We ran r²SCAN on ZnMg₂Sr₂ [C2/c] and found that its spectral reflectance R(λ) at 450 nm is 63 %, its spectral reflectance R(λ) at 550 nm is 68 %, its spectral reflectance R(λ) at 633 nm is 68 % and its spectral reflectance R(λ) at 650 nm is 68 %.
We ran HSE06 on RhCoAgF₆ [P312] and found that its magnitude of the largest Co magnetic moment within atomic spheres is 2.66 μ_B.
When AlSrGe₃ [I4mm] is calculated with r²SCAN, the volume-normalised absorption cross-section of a small spherical particle in water over 400–700 nm is 11 μm²/μm³ and the volume-normalised absorption cross-section of a small spherical particle in water over 700–1350 nm is 3.5 μm²/μm³.
When Ti3Pd4Sn2 [P-3m1] is calculated with r²SCAN, the single-crystal elastic constant C11 is 236 GPa, the single-crystal elastic constant C12 is 125 GPa, the single-crystal elastic constant C13 is 99.3 GPa, the single-crystal elastic constant C33 is 243 GPa, the single-crystal elastic constant C44 is 28.6 GPa and the single-crystal elastic constant C14 is -39.1 GPa.
When Rb₃AsF₆ [R3] is calculated with r²SCAN shifted to the HSE06 gap, the refractive index extrapolated to infinite wavelength is 1.51, the ε∞ is 2.28, the n at 589 nm is 1.53, the double refraction at long wavelengths is 0.030, the birefringence value (Δn) at λ = 589 nm is 0.033 and the V-number is 50.
We ran r²SCAN on Ag₂Sb [C2/m] and found that its unscreened plasma frequency is 5.80 eV, its root mean square (RMS) electron velocity on the Fermi surface is 9.08 ×10⁵ m/s, its ρ·λ is 14.5 ×10⁻¹⁶ Ω m², its lowest plasma frequency ωp is 4.41 eV, its largest intraband plasma frequency is 7.26 eV and its product of resistivity and electron mean free path along the most favourable axis is 9.97 ×10⁻¹⁶ Ω m².
When C₁₆H₁₂FNO₃ [P-1] is calculated with r²SCAN+SOC, the spin-splitting energy ΔE (VB) is 0.00 meV, the valence-band spin-splitting coefficient α is 0.00 eV Å, the spin splitting of the conduction band is 0.00 meV and the conduction-band spin-splitting constant α is 0.00 eV Å.
We ran r²SCAN on L12 Pt₃Ti [Pm-3m] and found that its density of states at the Fermi energy is 0.25 per eV per atom.
We ran r²SCAN on Ga₂Cu₃Y [P6₃/mmc] and found that its L* (CIELAB colour) is 82, its redness (a*) is -2, its yellowness (b*) is 18 and its CIE 1976 a,b chroma is 18.
When Zr₇N₈ [P-1] is calculated with r²SCAN, the volume-normalised absorption cross-section of a small spherical particle in water over 400–700 nm is 33 μm²/μm³ and the volume-normalised absorption cross-section of a small spherical particle in water over 700–1350 nm is 6.9 μm²/μm³.
We ran r²SCAN on IrScGe [P4/nmm] and found that its mean net atomic charge of Sc from Bader analysis is 1.58 e, its mean net atomic charge of Ir from Bader analysis is -1.07 e and its mean net atomic charge of Ge from Bader analysis is -0.51 e.
When Sc₆C₂Bi₃ [I4/mmm] is calculated with r²SCAN, the imaginary part of the interband dielectric function at 3 eV is 17 and the imaginary part of the interband dielectric function at 5 eV is 8.1.